First-principles data

r²SCAN gives silver lead pyrophosphate (Ag2PbP2O7) (P-1) a shortest P–O bond length of 1.51 Å, a shortest Ag–O bond length of 2.30 Å and a shortest Pb–O bond length of 2.34 Å.
r2SCAN+rVV10 gives C12H18BrN4O3Re (P-1) a theoretical minimum direct band gap with spin-orbit coupling of 3.96 eV.
r2SCAN+rVV10 gives LaGeSe3 (P21/c) a number of 5d electrons per lanthanum atom in filled states of 1.7, a number of 4f electrons per lanthanum atom in filled states of 0.2, a normalized first moment of the occupied La 4f projected density of states about the VBM of -1.47 eV, a number of 4s electrons per germanium atom in filled states of 1.3, a normalized first moment of the occupied Ge 4s projected density of states about the VBM of -9.34 eV and a number of 4p electrons per germanium atom in filled states of 2.4.
r²SCAN predicts that BaInF5 (Immm) has a 11 component of the elastic stiffness tensor in Voigt notation of 137 GPa, a 12 component of the elastic stiffness tensor in Voigt notation of 52.6 GPa, a 13 component of the elastic stiffness tensor in Voigt notation of 8.1 GPa, a 22 component of the elastic stiffness tensor in Voigt notation of 77.9 GPa, a 23 component of the elastic stiffness tensor in Voigt notation of 11.2 GPa and a 33 component of the elastic stiffness tensor in Voigt notation of 175 GPa.
r2SCAN+rVV10 predicts that Li2MgCdBi2 (P-4m2) has a shortest Li–Bi bond length of 2.92 Å, a shortest Mg–Bi bond length of 2.92 Å and a shortest Cd–Bi bond length of 2.96 Å.
r²SCAN gives Zr4GaN2 (Cmcm) a real part ε1 of the complex permittivity for 633 nm light of 1.4 and an imaginary part of the dielectric function at 633 nm of 17.
r²SCAN predicts that Zr5Mn4Ga (Pmmm) has an enthalpy of formation of -0.1 eV/atom.
r²SCAN gives Ca2Au15Sb2 (R-3m) an Au–Au nearest-neighbor distance of 2.75 Å, a Sb–Sb nearest-neighbor distance of 2.92 Å and a shortest Ca–Au bond length of 3.23 Å.
r²SCAN gives HgZn(AsO4)(OH) (Pnma) a number of 4s electrons per arsenic atom in filled states of 0.5, a normalized first moment of the occupied As 4s projected density of states about the VBM of -8.68 eV, a number of 4p electrons per arsenic atom in filled states of 1.2, a normalized first moment of the occupied As 4p projected density of states about the VBM of -4.70 eV, a number of 2p electrons per oxygen atom in filled states of 5.1 and a normalized first moment of the occupied O 2p projected density of states about the VBM of -2.86 eV.
r²SCAN gives SmZn2 (Imma) an average Bader volume of Sm of 20.4 Å3 and an average Bader volume of Zn of 20.6 Å3.
r²SCAN gives CoInSn (F-43m) a R at λ = 450 nm of 59 %, a R at λ = 550 nm of 52 %, a R at λ = 633 nm of 54 % and a R at λ = 650 nm of 55 %.
r2SCAN+U predicts that KCe(CO3)2 (C2/c) has an enthalpy of formation of -2.4 eV/atom.
r²SCAN predicts that Ni2PdSn4 (R-3m) has a number of 5p electrons per tin atom in filled states of 2.6 and an occupied Sn 5p band centre relative to EF of -3.57 eV.
r²SCAN gives Ba8Nb7O24 (P3m1) a volume per atom of 14 Å³/atom.
r2SCAN+U predicts that CrZrTaO6 (P42nm) has a magnitude of the Cr spin magnetic moment with spin-orbit coupling of 2.45 Bohr magnetons.
r²SCAN predicts that Ba6Bi2Te3O18 (Immm) has a mass density of 6.88 g cm⁻³.
r²SCAN gives CoPdAs4 (P2/m) a 44 component of the elastic stiffness tensor in Voigt notation of 58.8 GPa, a 55 component of the elastic stiffness tensor in Voigt notation of 103 GPa, a 66 component of the elastic stiffness tensor in Voigt notation of 106 GPa, a 15 component of the elastic stiffness tensor in Voigt notation of -11.0 GPa, a 25 component of the elastic stiffness tensor in Voigt notation of -7.5 GPa and a 35 component of the elastic stiffness tensor in Voigt notation of 9.8 GPa.
r2SCAN+rVV10 gives LaMg2Bi2 (Cmcm) a volume per atom of 28 Å³/atom.
r²SCAN gives MnAl3 (P42/mnm) a mean Bader charge on manganese atoms of -3.58 e and a mean Bader charge on aluminum atoms of 1.19 e.
r²SCAN predicts that Sr3Ir2Ga9 (Immm) has a D(EF) with spin-orbit interaction of 0.30 per eV per atom.
r²SCAN gives Zr3VCo8 (R3m) a magnetic polarization J of 0.78 T and a spin polarisation P(EF) of -11 %.
r²SCAN predicts that La12Ni6Sb (Im-3) has a mass density of 6.61 g cm⁻³.
r²SCAN predicts that BiMgPaO6 (P312) has a volume per atom of 13 Å³/atom.
r²SCAN predicts that Lu4Zr3O12 (P-1) has a shear modulus G of 79.7 GPa, a Young's modulus E of 209 GPa, a Poisson's ratio (μ) of 0.31, a mass density of 8.04 g cm⁻³, a bulk modulus B of 180 GPa and a Ranganathan–Ostoja-Starzewski anisotropy index of 0.43.